Calculated properties

## Ge₃SnTe₄ [I-42m, tetragonal], at the lattice parameters of Cd₃SnTe₄
r2SCAN meta-GGA results
remark: without LO-TO splitting
highest phonon wavenumber at q = 0 (without LO–TO splitting): 138 cm⁻¹

## AlGaN2 [Cmmm]
DFT-LDA results
formation energy per atom: -1.2 eV atom⁻¹

## GeCl₃ [R-3, rhombohedral]
rVV10 results
V/N: 29 Å^3/atom

## LaGa3Al [I4mm]
r2SCAN meta-GGA results
N(E) within ~0.2 eV of E_F: 0.331 states/eV per atom